Within DFT (PBEsol), MgZr2O5 [Cmcm] is found to have a net magnetization of 0.00 Bohr magnetons per atom.